First-principles data

At the r2SCAN with half a core hole level, an O atom (of a hydroxyl; neighbours Ga at 1.84 Å (which has 4 O), In at 2.12 Å (5 O); H at 1.042 Å; 1.04 Å from the defect) at interstitial H (charge +1; as a hydroxyl; nearest metals Ga at 2.3 Å, In at 2.7 Å, In at 2.8 Å, Ga at 2.8 Å and In at 3.0 Å) in InGaZnO4 (amorphous) (remark: such values missed their lab check; a learned potential made the glass) shows a shift of the onset of the O K-edge absorption (relative to the same atom without the defect) of 1.68 eV and a shift of the centroid of the O K-edge absorption (relative to the same atom without the defect) of 1.38 eV.